crystal  symmetry  case  method  remark  result
InSbSe2Te  R3m, #160  -  PBE+D3(BJ)  without LO-TO splitting  highest optical phonon frequency at Γ 187 cm⁻¹
WMoRuO9  P4mm  -1% biaxial strain in the (110) plane  DFT-PBEsol  doubtful  electronic density of states near the Fermi level (within about 0.4 eV) 0.289 states/eV per atom